Formula, Symmetry, Case, Theory, Remark, Result
Cd4Mg4Se5Te3, "Pm, no. 6", "point defect In_Mg (site 2 of 4), 1/8 substitution", TASK, doubtful, total spin magnetic moment of the cell 0.999 μB
In2Ga2P3As, Amm2, "Ti substituting for In, 1 in 8", r²SCAN+rVV10, -, calculated largest E_g near the Fermi energy 0.477 eV; calculated E_LUMO − E_HOMO 0.378 eV
C49 titanium disilicide, -, "point defect Cd_Si (12-fold site), 1/20 substitution", PBEsol, -, electronic DOS in a window of about ±0.4 eV centered on the Fermi energy 0.299 states/eV per atom
H6K2NiPd, "P-3m1, no. 164", -, r2SCAN, -, V/N 13.6 Å^3/atom
CIn2Ni6, "Fm-3m, no. 225", "point defect V_In^{0}, cell size N_atoms = 36", HSE06, -, electronic DOS in a window of about ±0.4 eV centered on the Fermi energy 0.348 states/eV per atom
C4Hf2NbTi, "R3m, no. 160", -, PET-OMAD-S (machine-learned potential), -, modulus of rigidity (Hill average) 170.8 GPa; Hill-averaged Young's modulus 415.7 GPa; elastic constant C11 465.1 GPa; elastic constant C12 127.7 GPa; elastic constant C13 144.1 GPa; elastic constant C33 439.4 GPa
perovskite GaO3Y, "Pnma, no. 62", "(100) face, 11.1 Å slab", HISS, -, calculated energy band gap 5.19 eV
Al11Hf5, "P4mm, no. 99", "point defect Sn_Al (site 2 of 7), 1/22 substitution", r2SCAN, -, unit cell dimension a 4.066 Å; c-axis lattice parameter 16.99 Å; average nearest-neighbor distance at the 12-coordinate dopant site 2.955 Å; atomic volume change ΔΩ/Ω_0 1.416 %